| crystal | symmetry | system | theory | result |
|---|---|---|---|---|
| BiCuSCl₂ | Cmcm | - | r²SCAN | gap slope with pressure 25.1 meV/GPa; calculated gap slope with log volume -1.04 eV; calculated least direct gap slope with log volume -1.04 eV; hydrostatic bulk modulus 41.3 GPa |
| Ag₂SnSbS₄ | Pmn2₁ | 119Sn nuclear gamma resonance (NGR) spectrum | r2SCAN+rVV10 | isomer shift against CaSnO3 or SnO2 (Sn) 3.19 mm/s; quadrupole splitting (Sn) 0.60 mm/s; field gradient Vzz (Sn) -7.24 ×10²¹ V/m²; field gradient's asymmetry (Sn) 0.21 |
| ScZrAs₂ | I4₁/amd | - | r²SCAN | mean Bader basin volume (Sc) 11.0 Å³; mean Bader basin volume (Zr) 14.5 Å³; mean Bader basin volume (As) 27.9 Å³ |
| Pt₆InGa | P4/mmm | - | r²SCAN | states at the Fermi level per eV per atom of its element (Pt 5d) 0.87; states at the Fermi level per eV per atom of its element (In 5s) 0.19; states at the Fermi level per eV per atom of its element (In 5p) 0.12; states at the Fermi level per eV per atom of its element (Ga 4s) 0.11; states at the Fermi level per eV per atom of its element (Ga 4p) 0.14 |
| EuPS₃ | P2₁/c | - | r²SCAN | elastic constant (C11) 46.7 GPa; elastic constant (C12) 24.0 GPa; elastic constant (C13) 25.3 GPa; elastic constant (C22) 53.4 GPa; elastic constant (C23) 27.9 GPa; elastic constant (C33) 56.3 GPa |
| Ni₄CuGa₃ | P4/mmm | - | r²SCAN | electrons per atom (filled shells, Ni 3d) 8.9; band centre from the Fermi level (filled shells, Ni 3d) -2.14 eV; electrons per atom (filled shells, Cu 3d) 9.7; band centre from the Fermi level (filled shells, Cu 3d) -3.20 eV; electrons per atom (filled shells, Ga 4s) 1.1; band centre from the Fermi level (filled shells, Ga 4s) -7.82 eV |
| Sr₂MnCrCmO₇ | I4mm | - | r2SCAN+U | nearest neighbours (Mn–O) 1.90 Å; nearest neighbours (Cr–O) 1.92 Å; nearest neighbours (Sr–O) 2.45 Å; nearest neighbours (Cm–O) 2.60 Å |
| RbScInTe₃ | P2₁/m | - | r2SCAN+rVV10 | quadrupole coupling size (Sc) 5.90 MHz; highest NQR line (Sc) 1.24 MHz; field gradient Vzz (In) 3.06 ×10²¹ V/m²; field gradient's asymmetry (In) 0.60; quadrupole coupling size (In) 57.1 MHz; highest NQR line (In) 9.23 MHz |
| Ca2YMoO6 | C2/m | - | r2SCAN+U | formation energy -3.1 eV per atom |
| LaZrAl₄ | F4̄3m | - | r²SCAN | states at the Fermi level per eV per atom of its element (La 5d) 0.48; states at the Fermi level per eV per atom of its element (La 4f) 0.035; states at the Fermi level per eV per atom of its element (Zr 4d) 0.91; states at the Fermi level per eV per atom of its element (Al 3p) 0.058 |
| CuZnP2O7 | P-1 | - | r²SCAN | elastic constant (C24) 17.4 GPa; elastic constant (C25) 30.3 GPa; elastic constant (C26) -2.3 GPa; elastic constant (C34) 10.7 GPa; elastic constant (C35) 26.6 GPa; elastic constant (C36) 5.8 GPa |
| LuHCl | R3̄m | - | r2SCAN+rVV10 | states at the Fermi level per eV per atom of its element (Lu 5d) 0.39; states at the Fermi level per eV per atom of its element (Lu 4f) 0.001; states at the Fermi level per eV per atom of its element (H 1s) 0.001; states at the Fermi level per eV per atom of its element (Cl 3p) 0.009 |
| EuSnSi₃O₉ | P6̄c2 | - | r²SCAN | mean Bader charge (Eu) 1.71 e; mean Bader charge (Sn) 2.69 e; mean Bader charge (Si) 3.33 e; mean Bader charge (O) -1.60 e |
| CoFeCl₄ | P4̄2c | - | r2SCAN+U+rVV10 shifted to the HSE06 gap | refractive index at 589 nm (across c) 1.82; refractive index at 589 nm (along c) 1.83 |
| RbNpH₂Br₈ | P1̄ | - | r2SCAN+rVV10 | volume 33 Å³ per atom |
| HfRhGa | P6̄2m | - | r²SCAN | interband ε2 (0.5 eV) 60; interband ε2 (0.75 eV) 34; interband ε2 (1 eV) 23; interband ε2 (1.25 eV) 17; interband ε2 (1.5 eV) 11; interband ε2 (2 eV) 17 |